Computed values

formula & symmetry & system & theory & formation enthalpy [eV atom⁻¹] \\
\hline
orthorhombic Sn2Zn7Mg2TeO16 & C222_1, #20 & - & r²SCAN & -1.82 \\
cubic Re2WNb & Fm-3m, #225 & - & r²SCAN & -0.16 \\
tetragonal Pt26Sc5Te10 & I4, #79 & - & r²SCAN & -0.73 \\
tetragonal VScSi & P4/nmm, #129 & - & r²SCAN & -0.69 \\
orthorhombic AgPd2H & Cmcm, #63 & - & r²SCAN & -0.01 \\
orthorhombic ThSmGe2 & Amm2, #38 & - & r²SCAN & -0.87 \\
triclinic Ti16Ge8O47Te & P1, #1 & spin-paired calculation & HSE06 & -2.60 \\
Tm2Ru2Sn & Fdd2 & - & r²SCAN & -0.44 \\
NaMo3O2N2 & P21/m & - & PBEsol & -1.20 \\
hexagonal V3Mn2Pb3O12F & P6_3/m, #176 & - & r²SCAN & -2.18 \\
chalcopyrite-ordered GaInAs2 & - & - & r²SCAN & -0.41 \\
tetragonal ZnCdMgF6 & P4_2nm, #102 & - & HSEsol & -2.83 \\